Simulation summary

Y5ScP6 [C2/m, no. 12]
functional: r2SCAN
plasma frequency: 1.85 eV
rms Fermi velocity: 6.07 ×10⁵ m/s
resistivity times mean free path: 89.3 ×10⁻¹⁶ Ω m²
lowest plasma frequency: 1.84 eV
highest plasma frequency: 1.86 eV
resistivity times mean free path along best axis: 88.2 ×10⁻¹⁶ Ω m²

NiPtAu2 [P4mm, no. 99]
functional: r2SCAN
plasma frequency: 4.50 eV
rms Fermi velocity: 4.20 ×10⁵ m/s
resistivity times mean free path: 11.9 ×10⁻¹⁶ Ω m²
lowest plasma frequency: 3.39 eV
highest plasma frequency: 4.97 eV
resistivity times mean free path along best axis: 9.55 ×10⁻¹⁶ Ω m²

MnNbPdSe4 [Cm]
functional: r2SCAN
plasma frequency: 1.78 eV
rms Fermi velocity: 2.27 ×10⁵ m/s
resistivity times mean free path: 38.4 ×10⁻¹⁶ Ω m²
lowest plasma frequency: 0.91 eV
highest plasma frequency: 2.27 eV
resistivity times mean free path along best axis: 24.6 ×10⁻¹⁶ Ω m²

Zr2MnAl3 [P63/mmc, no. 194]
functional: r2SCAN
plasma frequency: 1.60 eV
rms Fermi velocity: 1.97 ×10⁵ m/s
resistivity times mean free path: 40.6 ×10⁻¹⁶ Ω m²
lowest plasma frequency: 1.40 eV
highest plasma frequency: 1.93 eV
resistivity times mean free path along best axis: 29.9 ×10⁻¹⁶ Ω m²